HSE predicts that interstitially incorporated C close to where the Al2O3 film meets the 4H-SiC(0001) substrate (2.8 Å into the amorphous Al2O3 from interface 1, the Si face, (0001), of 4H-SiC against Al2O3, bonded to 1 Al + 2 O at charge +2, bonded to 2 Al + 1 H + 1 O at charge -2) (remark: one site in one model; the glass itself may hold the carrier; its rebonding leaves an atom further out short of a bond; the defect moves or rebonds away from this site; this method missed its lab check) has a vertical transition level for charge -1 to -2 above the VBM of 4H-SiC of 3.30 eV, an E(q = -2, geometry of q = -1) − E(q = -2, relaxed geometry) of 0.64 eV and a ΔQ (-1/-2) of 2.1 amu^½ Å.